Computed values

With r2SCAN+U, we obtain for GaAlCr2O6 [R3] a high-frequency edge of the phonon DOS of 736 cm^-1, a zone-center wavenumber ν_LO of the highest longitudinal mode of 734 cm^-1, a centroid of the phonon DOS of 435 cm^-1, a θ_D (from mean phonon frequency) of 834 K, a widest phononic band gap of 0 cm^-1 and a vibrational energy at 0 K of 80.9 meV/atom.